Calculated properties

formula & symmetry & system & theory & result \\
\hline
MgZnO2 & P4/mmm & (110) surface, 10.6 Å film & GGA-PBEsol & γ_surf 0.87 J/m2 \\
BNbO4 & I41/amd & (110) surface, 8.7 Å film & HSE06@PBE & conduction band minimum below the vacuum level 4.22 eV \\
PbMg2I3Br3 & #6 & - & WC & computed bandgap energy 2.28 eV \\
Mg6CuSn & #38 & - & r²SCAN & electronic DOS in a window of about ±0.4 eV centered on the Fermi energy 0.363 states/eV per atom \\
TaNb2C3 & #164 & - & BLYP & electronic DOS in a window of about ±0.4 eV centered on the Fermi energy 0.347 states/eV per atom \\
InGa4As5 & Imm2 & (100) surface, 8.3 Å film & GGA-PBE & ionization energy 4.97 eV \\
TaNbAsP & Imm2 & (010) surface, 5.1 Å film & GGA-PBE & electronic DOS in a window of about ±0.2 eV centered on the Fermi energy 0.928 states/eV per atom \\
ScInAl2O6 & #146 & V_{In}⁰, 40-atom cell & GGA-PBEsol & net spin magnetization integrated over the cell 3 μ_B; maximum spin magnetic moment on a single atom 0.294 μ_B \\